Simulation summary

Q: What does LDA on r2SCAN+rVV10 geometries give for an unsupported (101) nanosheet comprising 5 cationic layers of t-HfO2 (P42/nmc) (reference cell for hkl: 3.6 × 3.6 × 5.2 Å, adsorbate loading per face: 3 NH3 per 45 Å²) (remark: not checked against measurements)?
A: The energy of the uncleaved crystal above the bulk monoclinic phase (space group P21/c) is 114.6 meV per cation.

Q: What does one-shot HSE06 on r2SCAN+rVV10 orbitals and geometries give for a free-standing (111) film of 5 cation layers cut from non-polar orthorhombic (Pbcn) ZrO2 (indexed on a 5.0 × 5.6 × 5.2 Å cell, with 2 × (O replaced by NH) on each face per 48 Å² cell) (remark: not checked against measurements)?
A: The energy of the uncleaved crystal above the bulk monoclinic phase (space group P21/c) is 108.6 meV per cation.

Task: estimate the r2SCAN+rVV10 result for an unsupported 4-cation-layer (010) slab cleaved from ferroelectric o-Hf0.5Zr0.5O2 (Pca21) (polarized along c, alternating planes of hafnium and zirconium, 2 oxygen per 27 Å² of each face exchanged for 2 fluorine apiece) (remark: not checked against measurements).
Answer: energy of the uncleaved crystal above the bulk monoclinic phase (space group P21/c) 38.7 meV per cation